K2PdTe2 (space group Immm) was studied in r²SCAN+rVV10, where its calculated direct gap Eg^dir equals 1.32 eV and its calculated band gap including spin-orbit coupling equals 0.52 eV.

KOsCl6 (space group #148) was studied in HSE06, where its calculated direct gap Eg^dir equals 2.22 eV.

Within HSE06, C28H30MnN4O8 (space group #2) is found to have a calculated direct gap Eg^dir of 2.82 eV.

Within HSE06, MgTaMoO6 (space group #102) is found to have a calculated direct gap Eg^dir of 1.94 eV.